Calculated properties

Crystal; Space group; Method; Result
nickel phosphorus triselenide; R-3, No. 148; r²SCAN+rVV10; "density 5.07 g/cm³; E_hull (compound itself excluded from the hull) -38 meV/atom; cohesive energy per atom 3.59 eV atom⁻¹"
PbBe3O4; P-62c; PBE; "density 5.83 g/cm³; E_hull (compound itself excluded from the hull) 97 meV/atom; cohesive energy per atom 5.56 eV atom⁻¹"
intermetallic YBeAl; P6_3/mmc, No. 194; r²SCAN; "density 3.62 g/cm³; E_hull (compound itself excluded from the hull) 90 meV/atom; cohesive energy per atom 4.13 eV atom⁻¹; N(EF) 0.57 per eV per atom"
Ag3NiF6; P21/c; r²SCAN+U; "density 6.16 g/cm³; E_hull (compound itself excluded from the hull) 13 meV/atom"